Simulation summary

At the optB88-vdW//r2SCAN+rVV10 level, the reaction [C8H17S]* + HfCl4 → Cl* + [C8H17S]HfCl3 at a full inhibitor layer of 1-octanethiol (bound by OctSH → C8H17S* + ½ H2; 5.7 per nm²) on bare Ru(0001) (1.57 nm² cell) (remark: not checked against measurements; the top may be a constrained point on the way into the layer) shows a transition-state energy (relative to the separated reactants) of 2.76 eV.
According to transition-state theory on r2SCAN+rVV10, the reaction C2H5* + H2O → C2H6O + H* at a full inhibitor layer of iodoethane (bound by EtI → C2H5* + I*; 1.7 per nm²) on amorphous HfO₂ surface bearing 6.7 OH groups per nm² (1.19 nm² cell, gas at 10 Pa) (remark: this method missed its lab check on layers' densities and losses; one patch of a glass that a learned potential made; other bonds change too) has a log10 of the net rate per site in s⁻¹, ignoring competing reactions (150 °C) of -13.0, a log10 of the net rate per site in s⁻¹, ignoring competing reactions (250 °C) of -10.4, a log10 of the net rate per site in s⁻¹, ignoring competing reactions (350 °C) of -8.6 and a log10 of the net rate per site in s⁻¹, ignoring competing reactions (450 °C) of -7.2.
At the optB88-vdW//r2SCAN+rVV10 level, the reaction RuO4 → RuO4* (between the inhibitors) at a full inhibitor layer of thiophene (bound by thiophene → C4H3S* + ½ H2; 4.7 per nm²) on bare Cu(111) (1.48 nm² cell) (remark: not checked against measurements; the inhibitors move aside, over an unknown barrier) shows a reaction energy (from the separated reactants to the adsorbed products) of -1.55 eV.
At the transition-state theory on optB88-vdW//r2SCAN+rVV10 level, the reaction LaCp3 → La(C5H5)2* + C5H5* (LaCp3 = tris(cyclopentadienyl)lanthanum) at a full inhibitor layer of butanethiol (bound by BuSH → C4H9S* + ½ H2; 5.6 per nm²) on bare TiN(100) (1.78 nm² cell, gas at 10 Pa) (remark: not checked against measurements; a surface atom is drawn up, over an unknown barrier; from a constrained structure, not a true saddle; its electronic state is in doubt; the final products' energy is unknown; the inhibitors move aside, over an unknown barrier; the reference layer relaxed to a lower form; the top may be a constrained point on the way into the layer; with estimated vibrations) shows a log10 of the net rate per site in s⁻¹, ignoring competing reactions (150 °C) of -95.5, a log10 of the net rate per site in s⁻¹, ignoring competing reactions (250 °C) of -77.5 and a log10 of the net rate per site in s⁻¹, ignoring competing reactions (350 °C) of -65.2.
At the r2SCAN+rVV10 level, H2O adsorbed on a full inhibitor layer of 1-hexyne (bound by BuCCH → C6H9* + ½ H2; 5.4 per nm²) on W (110), bare (1.48 nm² cell) shows a shortest distance from the molecule's H to the surface's W of 2.89 Å and a net Bader charge of the adsorbed molecule of -0.05 e.
According to r2SCAN+rVV10, the reaction O-[C4H12NSi]* + Mo(NMe2)4 → O-Mo(NMe2)3* + [C4H12NSi]NMe2 (Mo(NMe2)4 = tetrakis(dimethylamido)molybdenum) at a full inhibitor layer of bis(dimethylamino)dimethylsilane (bound by SiMe2(NMe2)2 + H* → SiC4H12N* + C2H7N; 2.1 per nm²), less one molecule per cell, on amorphous SiO₂ surface bearing 4.1 OH groups per nm² (1.45 nm² cell) (remark: not checked against measurements; one patch of a glass that a learned potential made; the reference layer relaxed to a lower form; the slab has a lower form) has a reaction energy (from the separated reactants to the adsorbed products) of 0.14 eV and a reaction energy (from the separated reactants to the separated products) of 0.87 eV.